[HSE06 hybrid DFT] 4H-silicon carbide, Zn_Si center, 4H polytype, charge +1, spin 3/2, on the hexagonal site of Si, about C3v symmetry, nucleus: C with 4 Si at 1.88 to 1.89 Å, 2.95 Å from the atom with the most spin, mean of 6 alike: ¹³C hyperfine A-tensor eigenvalue closest to zero = 0.68 MHz, ¹³C hyperfine tensor eigenvalue with the second-largest absolute value = 0.88 MHz, ¹³C hyperfine tensor eigenvalue with the largest absolute value = 7.47 MHz, core contribution to A_iso(¹³C) = -2.60 MHz
[HSE06 hybrid DFT] diamond (carbon), Cu_C center, charge -2, spin 1/2, about Cs symmetry, nucleus: C with 3 C at 1.48 to 1.50 Å and 1 Cu at 1.78 Å, 1.78 Å from the atom with the most spin, mean of 2 alike: ¹³C hyperfine A-tensor eigenvalue closest to zero = -0.11 MHz, ¹³C hyperfine tensor eigenvalue with the second-largest absolute value = -1.30 MHz, ¹³C hyperfine tensor eigenvalue with the largest absolute value = 21.3 MHz, core contribution to A_iso(¹³C) = -7.62 MHz